Within DFT (PBEsol), PtNi$_3$Si$_4$ (R3) (pressurized to 12 GPa) is found to have a mean density of states in a window of roughly ±0.2 eV centred on E$_F$ of 0.342 states/eV per atom. rocksalt magnesium oxide (under biaxial strain of -1.5% in the (111) plane) was studied in rigid-ion Morse (force field), where its E$_{strained}$ − E$_{unstrained}$ equals 4.788 meV/atom and its mean biaxial stress (tension positive) equals -5.501 GPa.